DFT results

Within r²SCAN on HSE06 geometries, the (Nb_Hf + Mg_Hf) complex in monoclinic HfO2 (space group #14) (charge 0, spin 1/2, about C1 symmetry, nucleus: O with 3 Hf at 2.05 to 2.19 Å, 2.63 Å from the atom with the most spin) (remark: this charge is never the stable one; in a test radical the isotropic part was over 25% off the all-electron value) is found to have a ¹⁷O hyperfine coupling (A_xx + A_yy + A_zz)/3 of -18.7 MHz and an anisotropic part b of the ¹⁷O hyperfine interaction (A∥ = a_iso + 2b) of -13.8 MHz. Within r²SCAN on HSE06 geometries, the S_O defect in β-Ga2O3 (charge +3, spin 1/2, on the O site with 3 Ga at a mean 1.91 Å, about C1 symmetry, nucleus: O with 1 S at 1.58 Å and 1 Ga at 2.02 Å, 1.58 Å from the atom with the most spin) (remark: this charge is never the stable one; in a test radical the isotropic part was over 25% off the all-electron value) is found to have a ¹⁷O hyperfine coupling (A_xx + A_yy + A_zz)/3 of -24.9 MHz and an anisotropic part b of the ¹⁷O hyperfine interaction (A∥ = a_iso + 2b) of -28.9 MHz. The (Si_Hf + Si_Hf) complex in ZrHfO4 (space group #7) (polar orthorhombic phase, Hf and Zr in alternate (001) planes, charge +1, spin 1/2, about C1 symmetry, nucleus: O with 1 Si at 1.81 Å and 2 Zr at 2.33 to 2.66 Å, with the most spin) was studied in DD-PBE0 on HSE06 geometries (remark: a lower, rearranged state exists), where its ¹⁷O hyperfine coupling (A_xx + A_yy + A_zz)/3 equals -45.3 MHz, its anisotropic part b of the ¹⁷O hyperfine interaction (A∥ = a_iso + 2b) equals -111 MHz, its ¹⁷O C_Q equals -9.94 MHz and its spin density integrated over the atom's Voronoi cell equals 0.696 electrons. The (Ti_Zr + Si_Zr) complex in m-ZrO2 (charge -1, spin 1/2, about C1 symmetry, nucleus: O with 1 Ti at 2.06 Å and 3 Zr at 2.18 to 2.31 Å, 2.06 Å from the atom with the most spin) was studied in DD-PBE0 on HSE06 geometries, where its ¹⁷O hyperfine coupling (A_xx + A_yy + A_zz)/3 equals 2.73 MHz, its anisotropic part b of the ¹⁷O hyperfine interaction (A∥ = a_iso + 2b) equals -1.46 MHz, its ¹⁷O C_Q equals -0.82 MHz and its spin density integrated over the atom's Voronoi cell equals 0.009 electrons. The Be_Al defect in alpha-Al2O3 (space group #167) (charge +1, spin 1, about C1 symmetry, nucleus: O with 3 Al at 1.81 to 1.86 Å, 2.63 Å from the atom with the most spin) was studied in HSE06, where its ¹⁷O hyperfine coupling (A_xx + A_yy + A_zz)/3 equals -4.88 MHz, its anisotropic part b of the ¹⁷O hyperfine interaction (A∥ = a_iso + 2b) equals -3.88 MHz, its ¹⁷O C_Q equals 3.37 MHz, its electric field gradient asymmetry parameter equals 0.16, its spin density integrated over the atom's Voronoi cell equals 0.054 electrons and its PAW-sphere s spin population of the atom equals 0.002 electrons. The (Li_Mg + Li_Mg) complex in MgO (charge 0, spin 1, about D2h symmetry, nucleus: O with 4 Mg at 2.09 to 2.12 Å and 2 Li at 2.38 to 2.39 Å, with the most spin, mean of 2 alike) was studied in HSE06 (remark: HSE06, which gave the structure, may spread the hole too far), where its ¹⁷O hyperfine coupling (A_xx + A_yy + A_zz)/3 equals -18.1 MHz, its anisotropic part b of the ¹⁷O hyperfine interaction (A∥ = a_iso + 2b) equals -55.4 MHz, its ¹⁷O C_Q equals -14.5 MHz, its electric field gradient asymmetry parameter equals 0.04, its spin density integrated over the atom's Voronoi cell equals 0.733 electrons and its PAW-sphere s spin population of the atom equals 0.010 electrons.